r²SCAN+U+rVV10 predicts that Cs2MnCl6 [Fm-3m] has a smallest cell that fits ZnO(0001) within 2% of 102 Å².
r²SCAN+U+rVV10 gives scacchite (manganese dichloride) a smallest cell that fits ZnO(0001) within 2% of 90 Å² and a strain at the best simple match to ZnO(0001) of 6.1 %.